DFT results

Within a learned potential, harmonic, on a structure that the potential relaxed and DFT didn't, Ir2SnSe2S [Pm] (element: Sn) is found to have a lowest optical phonon at Γ (negative if imaginary) by a learned potential of 95 cm⁻¹, a highest phonon at Γ without the LO shift by a learned potential of 401 cm⁻¹, a lowest phonon among the waves that double the cell (negative if imaginary) by a learned potential of 29 cm⁻¹, a most imaginary phonon (negative, or 0 if there is none) by a learned potential of 0 cm⁻¹, a top of the phonon spectrum by a learned potential of 406 cm⁻¹ and a mean phonon frequency by a learned potential of 189 cm⁻¹.